Calculated properties

Mg₂YSi₂ (C2/m) / PBEsol / EPC constant λ: 0.381 / conduction-electron mean free path at 300 K: 8.597 nm
ordered Ga₀.₅Al₀.₅P (R3m), +1.5% biaxial strain in the (0001) plane, other dimensions held / r2SCAN / min. optical phonon freq. at Γ (imag. as negative): 99.81 cm⁻¹
Sr6S5Se (C2/m) / PBEsol / bulk modulus: 52 GPa
ordered Mg₀.₅Cd₀.₂₅Zn₀.₂₅Te (Cm) / HSE06 / volume: 33 Å^3/atom
InAuSc (F4̄3m) / r2SCAN / volumetric mass density: 8.611 g cm⁻³ / mean nearest-neighbor separation: 2.816 angstrom / lattice parameter a: 6.504 angstrom / ⟨d_NN⟩ (Sc site, 4-fold coordination): 2.816 angstrom
delafossite PdCoO2 (R-3m), +2.4% biaxial strain in the (0001) plane / vdW-DF2 / average DOS within approximately ±0.2 eV of the Fermi level: 0.260 states/eV per atom / Fermi velocity averaged over the Fermi surface: 3.527 10⁵ m/s / E_strain: 12.18 meV atom⁻¹ / ⟨σ_∥⟩ (tension positive): 6.881 GPa
ordered Cd₀.₇₅Hg₀.₂₅S₀.₇₅Te₀.₂₅ (Cm) / SOGGA11 / computed band gap E_g: 1.0 eV
cesium silver bismuth bromide double perovskite, +0.5% biaxial strain in the (001) plane / r2SCAN / volume: 37 Å^3/atom